Calculated properties

1. iridium diphosphide (P2₁/c), O_P, at (0.34, 0.62, 0.13) on a 4e lattice site: HSE (remark: further charges may be stable) transition level ε(+/0) measured from the VBM 0.69 eV, transition level ε(+/0) measured down from the CBM 0.48 eV, transition level ε(0/-) measured from the VBM 0.95 eV, transition level ε(0/-) measured down from the CBM 0.22 eV
2. cubic Si(111) covered by cubic BeS(110): r2SCAN+rVV10 separation work 0.89 J m-2, interfacial dipole energy -0.25 eV
3. Sn₃Au₂Ba₃ (Cmcm), Au-197 Moessbauer spectrometry: r²SCAN Au quadrupole splitting 4.24 mm/s, electric field gradient V_zz at Au 39.2 ×10²¹ V/m², electric field gradient asymmetry η at the gold nucleus 0.34
4. EuPbTe₂ (P4/mmm): r2SCAN+U T_N 20 K, MFA critical temperature T_c 28 K, asymptotic Curie temperature -24 K, bandwidth of the spin-wave dispersion 2.3 meV, maximum magnon propagation speed 1.2 km/s